DFT results

formula & space group & system & method & result \\
\hline
rhombohedral CsRbScAgF$_{6}$ & R3 & - & PBEsol & elastic Debye temperature 210.2 K \\
tetragonal Ca$_{5}$GaGe$_{2}$ & I4/mcm & neutral Ga vacancy, 32-atom host supercell, chemical potentials taken from the elemental phases & PBEsol & defect formation energy 1.1 eV \\